PtPd2Ge [No. 69] by r²SCAN => colour parameter L* 82, a* coordinate in CIELAB color space -1, CIE 1976 b* coordinate 4, C*_ab 4
TlPmMo2O8 [P4/nnc] by r2SCAN shifted to the HSE06 gap => long-wavelength refractive index 2.10, electronic contribution to the dielectric constant 4.39, n(589 nm) 2.16, long-wavelength refractive-index anisotropy 0.032, refractive-index anisotropy at 589 nm 0.037, V_d 25